Simulation summary

r2SCAN gives P at the Σ7 (321)[-111] symmetric tilt grain boundary in fcc Cu (substituting on the most compressed Cu site, one solute atom per 0.96 nm²) (remark: this method missed its lab check) an impurity segregation energy with respect to the substitutional position in bulk Cu (negative = attractive) of -0.90 eV.